Simulation summary

[r2SCAN] monoclinic gallia, Ti(Ga)-Be(Ga) pair, charge 0, at a 4-fold site of Ga and a 6-fold site of Ga, C1 symmetry, atom: the defect's Be, with 4 O as neighbours: on-site force constant along the stiffest axis (all other atoms fixed) = 17.5 eV/Å², middle eigenvalue of the on-site force-constant matrix with all other atoms held fixed = 12.1 eV/Å², self-force constant along the softest principal axis with the rest of the lattice frozen = 5.33 eV/Å²
[r2SCAN] 4H-silicon carbide, O(C)-B(Si) pair, 4H polytype, charge +1, Cs symmetry, atom: the defect's B, with 3 C as neighbours: on-site force constant along the stiffest axis (all other atoms fixed) = 23.2 eV/Å², middle eigenvalue of the on-site force-constant matrix with all other atoms held fixed = 22.8 eV/Å², self-force constant along the softest principal axis with the rest of the lattice frozen = 15.7 eV/Å²
[r2SCAN] calcium fluoride (Fm3̄m, no. 225), O(F)-O(F) pair, charge +2, Cs but nearly C2v symmetry, atom: one of the defect's two O, with 1 O and 2 Ca as neighbours: on-site force constant along the stiffest axis (all other atoms fixed) = 67.3 eV/Å², middle eigenvalue of the on-site force-constant matrix with all other atoms held fixed = 7.00 eV/Å², self-force constant along the softest principal axis with the rest of the lattice frozen = 0.79 eV/Å²
[r2SCAN] indium(III) phosphide, point defect Pᵢ, charge -1, C2 symmetry, atom: the defect's P, with 1 P and 2 In as neighbours (remark: may depend on the cell's size and k-points): on-site force constant along the stiffest axis (all other atoms fixed) = 16.5 eV/Å², middle eigenvalue of the on-site force-constant matrix with all other atoms held fixed = 10.5 eV/Å², self-force constant along the softest principal axis with the rest of the lattice frozen = 5.36 eV/Å²
[r2SCAN] h-boron nitride, Hᵢ-B(N) pair, at the measured lattice, charge 0, Cs symmetry, atom: the defect's B, with 1 H and 3 B as neighbours: on-site force constant along the stiffest axis (all other atoms fixed) = 42.2 eV/Å², middle eigenvalue of the on-site force-constant matrix with all other atoms held fixed = 41.2 eV/Å², self-force constant along the softest principal axis with the rest of the lattice frozen = 10.8 eV/Å²
[r2SCAN] HZO (Pc, no. 7), N(O)-Al(Hf) pair, polar orthorhombic phase, Hf and Zr in alternate (001) planes, charge +1, at a 3-fold site of O, C1 symmetry, atom: the defect's Al, with 4 O and 1 N as neighbours: on-site force constant along the stiffest axis (all other atoms fixed) = 27.9 eV/Å², middle eigenvalue of the on-site force-constant matrix with all other atoms held fixed = 17.6 eV/Å², self-force constant along the softest principal axis with the rest of the lattice frozen = 9.75 eV/Å²
[r2SCAN] 2H-WS2 (P63/mmc), Nb on W's site next to interstitial H, 2H polytype, at the measured lattice, charge 0, C2v symmetry, atom: the defect's H, with 2 W and 1 Nb as neighbours: on-site force constant along the stiffest axis (all other atoms fixed) = 9.65 eV/Å², middle eigenvalue of the on-site force-constant matrix with all other atoms held fixed = 9.35 eV/Å², self-force constant along the softest principal axis with the rest of the lattice frozen = 2.07 eV/Å², ΔZPE (H − D, harmonic approximation) = 71 meV
[r2SCAN] o-hafnium dioxide (Pca2₁, no. 29), Hᵢ-Zr(Hf) pair, charge +1, C1 symmetry, atom: the defect's H, with 1 O, 1 Zr and 1 Hf as neighbours: on-site force constant along the stiffest axis (all other atoms fixed) = 44.5 eV/Å², middle eigenvalue of the on-site force-constant matrix with all other atoms held fixed = 3.30 eV/Å², self-force constant along the softest principal axis with the rest of the lattice frozen = 2.28 eV/Å², ΔZPE (H − D, harmonic approximation) = 92 meV